Computed values

compound  system  method  remark  quadrupole coupling C_Q of ¹⁷O [MHz]
InGaZnO4 with an amorphous structure  O atom (bonded to 1 In, 1 Ga and 2 Zn; 2.94 Å from the defect) at interstitial H (charge -1; as H on metal; nearest metals In at 2.1 Å, In at 2.1 Å, Zn at 2.7 Å, Ga at 2.7 Å and In at 2.7 Å)  LAK on r2SCAN geometries  such values missed their lab check; a learned potential made the glass; usually not the lowest form at this charge; the sign means little, as η is near 1  1.38